DFT results

We ran HSE06 on InAl2NSb2 (Cm, #8) and found that its calculated E_g is 0.0 eV.
When Al2GeSe (I-42d) (+3% biaxial strain in the (001) plane) is calculated with DD-RSH-CAM, the calculated E_g is 1.8 eV.
We ran PBEsol on CdEr3N (Pm-3m) and found that its volumetric mass density is 9.638 g/cm3, its nearest-neighbor distance averaged over all atoms is 2.580 Å, its lattice constant a is 4.766 Å and its average distance from the Er site to its 2 nearest neighbors is 2.383 Å.
When Pd4Ni (Immm, #71) is calculated with PBEsol, the lowest q = 0 optical phonon frequency ν_opt (minus sign if imaginary) is 74.99 1/cm.